DFT results

LDA gives an antiparallel bilayer of GaSe-type AlS on H-MoTe2 in AbA AccA stacking (sites lettered from the bottom, anions in capitals, strained to a common lattice) (remark: not checked against measurements) an energy relative to AbA BaaB stacking of 61.47 meV per unit cell, an interlayer spacing between the facing atomic planes of 3.919 Å and an electrostatic potential step (vacuum above minus below) of 1.2 mV. r2SCAN+rVV10 gives a bilayer of GaSe-type Ga2SSe (Se-Ga-Ga-S from the bottom) on H-MoTe2 with its upper layer shifted 1/6 of the cell's long diagonal from AbA AccA stacking (sites lettered from the bottom, anions in capitals, strained to a common lattice, AbA BaaB is at 1/3) (remark: not checked against measurements) an energy relative to AbA BaaB stacking of 45.14 meV per unit cell, an interlayer spacing between the facing atomic planes of 3.807 Å and an electrostatic potential step (vacuum above minus below) of -186.6 mV. optB86b-vdW gives an antiparallel bilayer of GaS on H-MoTe2 midway between AbA BaaB and AbA CbbC stacking (sites lettered from the bottom, anions in capitals, strained to a common lattice) (remark: not checked against measurements; sensitive to the choice of valence shells) an energy relative to AbA BaaB stacking of 19.77 meV per unit cell and an interlayer spacing between the facing atomic planes of 3.444 Å.